rock-salt NaH, aluminum at the sodium position (AlNa), 1 out of 16 by r²SCAN -> ΔE_sub 2.53 eV
triclinic In₂Al₅AsSb₆ [P1], lead at the aluminum position (PbAl) (site 4 of 5), 1 out of 10 by PBE+D3(BJ) (remark: doubtful: it includes the strain energy of another functional's geometry) -> ΔE_sub 1.12 eV
cubic Co₃NiFe₄ [Im3̄m], zinc at the nickel position (ZnNi), 1 out of 4 by MACE-MPA-0 (machine-learned potential) -> ΔE_sub 0.43 eV
monoclinic PdZnP₄ [Pc], gold at the palladium position (AuPd), 1 out of 4 by LDA (remark: doubtful: it includes the strain energy of another functional's geometry) -> ΔE_sub 1.44 eV